Computed values

Crystal; Symmetry; System; Functional; Remark; Formation energy [eV atom⁻¹]
RhTaO₄; P2/c; -; MACE-MPA-0 (machine-learned potential); -; -2.1
Hf₂S; P3̄m1; -; DFT (r2SCAN); -; -1.2
ordered Cd₀.₂Zn₀.₈Te; I4̄; -; r2SCAN+D3(BJ)+SOC; doubtful: it includes the strain energy of another functional's geometry; -0.5
KFeS3; R-3m; -; MS2; doubtful: it includes the strain energy of another functional's geometry; -0.5
RuAl₁₂; Im3̄; -; PET-OMat-S (machine-learned potential); -; -0.2
YbOBr; P4/nmm; sheet, 1 layer; r2SCAN+D3(BJ); doubtful; -2.8
Ni₂AlSi₃; C222₁; -; DFT (r2SCAN); -; -0.4
Co₃Ni; I4/mmm; -; DFT (r2SCAN); -; 0.0